the transition state of the gas-phase oxidative addition Pt(CH3)2(cod) + NH3 → PtH(CH3)2(NH2)(cod), singlet path; cod: 1,5-cyclooctadiene | ωB97X-D3(BJ) | imaginary-mode wavenumber (magnitude): 1051 1/cm | sum of Hirshfeld charges on the atoms of the first reactant: 0.13 e
Bi-doped monoclinic ZrO2 (P21/c) with Bi on 18.8% of cation sites and charge-compensating vacancies on 4.69% of O sites, zero pressure, one Zr26Bi6O61 SQS | HSE06 on r2SCAN+rVV10 geometries (remark: not checked against measurements) | computed bandgap energy (counting any defect levels): 3.20 eV
gaseous GeClI⁺, doublet, cation of: chloroiodogermylene | ωB97X-D3(BJ) | internuclear separation R(Ge–Cl): 2.071 Å | internuclear separation R(Ge–I): 2.423 Å | Cl–Ge–I angle: 120 deg
gaseous CrO2(NEtMe)2 | PBE0-D3(BJ) | μ: 4.42 D | HOMO level: -6.23 eV | computed HOMO-LUMO energy gap: 3.98 eV | vibrational zero-point energy: 600.7 kJ mol⁻¹ | standard molar entropy at 298 K: 508 J/(mol K) | harmonic ν̃ of the most intense IR band: 1030 1/cm
amorphous In-Ga-Zn oxide (In:Ga:Zn = 1:3:2), Zn atom (bonded to 4 O; 3.97 Å from the defect) at an O vacancy holding two H (charge +2; as one H on metal and a hydroxyl; the missing O was bonded to 1 Ga and 3 Zn; nearest metals Ga at 1.7 Å, Zn at 2.1 Å, Zn at 2.2 Å, Zn at 2.7 Å and Ga at 3.0 Å) | DFT (r2SCAN) (remark: not checked against measurements; a learned potential made the glass; includes a lasting rearrangement of the glass; without the cell's charged background, about 0.2 eV higher per unit of positive charge; with the core hole its sign may differ) | initial-state Zn 1s core-level binding energy shift relative to the Zn average in the defect-free film: -0.03 eV | change in the atom's initial-state Zn 1s binding energy on introducing the defect: 0.02 eV
Ru(0001) (clean surface), bis(ethylcyclopentadienyl)ruthenium adsorbed on a full inhibitor layer of (dimethylamino)trimethylsilane (bound by SiMe3(NMe2) → SiC5H14N* + ½ H2; 1.9 per nm²), less one molecule per cell,, A = 1.57 nm² per cell | optB88-vdW//r2SCAN+rVV10 (remark: not checked against measurements) | non-dissociative adsorption energy (negative if bound): -0.83 eV
H at an interstitial site in amorphous In-Zn oxide (In:Zn = 1:1 at. ratio), averaged over O sites with O–Zn coordination number 4 | DFT (r2SCAN) (remark: a learned potential made the glass; not checked against measurements) | ΔE_site relative to the average oxygen site (charge +1): 0.00 eV
Heusler ScCu2In | r2SCAN + spin-orbit coupling (remark: not checked against measurements) | (ħω_p)²: 24.7 eV²
a-InGaZnO4, In atom (with a share of the trapped electrons; neighbours O at 2.09, 2.13 and 2.17 Å; nearest metal Ga at 2.73 Å; 1.41 Å from the defect) at an O vacancy (charge 0; the missing O was bonded to 2 In and 1 Ga; nearest metals In at 1.4 Å, Ga at 1.7 Å, In at 2.2 Å, Ga at 3.7 Å and Ga at 3.7 Å) | LAK ΔSCF on r2SCAN geometries (remark: not checked against measurements; a learned potential made the glass) | E_B(In 3d) − ⟨E_B(In 3d, defect-free film)⟩: -0.22 eV
amorphous SiO2 with 4.1 OH per nm², H2O adsorbed on a full inhibitor layer of (dimethylamino)trimethylsilane (bound by SiMe3(NMe2) + H* → SiC3H9* + C2H7N; 2.8 per nm²), 1.45 nm² cell, gas at 10 Pa | transition-state theory on HSE06-D3(BJ)//r2SCAN+rVV10 (remark: r2SCAN+rVV10 missed its lab check on layers' densities and losses; one patch of a glass that a learned potential made; the slab has a lower form) | log10 θ_mol,eq (fractional, non-reactive) at 250 °C: -6.8
heavily bismuth-doped 3C-SiC (F-43m, doping concentration 1.8×10²¹ cm⁻³, 3.7% Si-site substitution), periodic dopants in charge state q = 0, undoped lattice parameters from r2SCAN, w/o SOC | TASK on r2SCAN geometries (remark: the same calculation in HSE06 missed its lab check) | Fermi level with the valence band maximum set to zero: 2.702 eV | electron optical effective mass: 0.371 m_0 | bare plasma frequency ω_p: 2.58 eV
Si in place of one Pt atom 4.6 Å below the Pt(111) surface | RPBE on rescaled rev-vdW-DF2 geometries (remark: the same calculation in rev-vdW-DF2 missed its lab check on pure metals) | Si-for-Pt substitution energy vs. solid silicon and platinum: -1.34 eV
gaseous SiEtF2⁻, singlet, anion of: ethyldifluorosilicon | ωB97X-D3(BJ) | Si–C distance (center to ligand): 1.945 Å | Si–F distance (center to ligand): 1.692 Å | C–Si–F angle: 97 deg | F–Si–F angle: 97 deg
gas-phase reaction SiCl3N(C(CH3)(NCH3))(CH3) → CH3NC(CH3)NCH2 + SiHCl3 | ωB97M(2)//PBE0-D3(BJ) (remark: not checked against measurements) | molar reaction enthalpy at 298 K: 211.9 kJ mol⁻¹
ZrCl(NH2)⁺ + NH2 + 2e⁻ channel in electron ionization of gas-phase ZrCl(NH2)2 | CCSD(T)//ωB97X-D3(BJ) (remark: not checked against measurements) | reaction threshold energy from thermochemistry at 0 K: 11.20 eV
amorphous Ga2O3, Ga atom (bonded to 5 O at 1.88 to 1.97 Å), defect-free, quenched sample 2 | LAK on r2SCAN geometries (remark: such values missed their lab check; a learned potential made the glass) | ⁷¹Ga quadrupole coupling C_Q (eQV_zz/h): 20.9 MHz